Computed values

r²SCAN+rVV10 predicts that a (301)-oriented alpha-Hg3S2Cl2 surface [I213] has a surface energy per unit area of 0.45 J/m^2.
r²SCAN predicts that a (310)-oriented Ga2Au3Y surface [Pnma] has a surface energy per unit area of 1.01 J/m^2.